First-principles data

Q: What does RPBE+D4 give for Pnma NiSi(010) ∥ bilayer graphene coincidence interface with Al on an Ni site (a single solute atom per 1.13 nm², 4:21 in-plane cell ratio, misoriented by 12.6°, graphene strained 2.4%/1%) (remark: the same calculation in r2SCAN missed its lab check; an idealized interface, with no sites tried inside the graphene; its dispersion energy is unsure; its electronic state is unsure)?
A: The Rice-Wang strengthening energy η per solute atom (η < 0 for embrittlement, solute on the graphene side after separation) is 2.88 eV.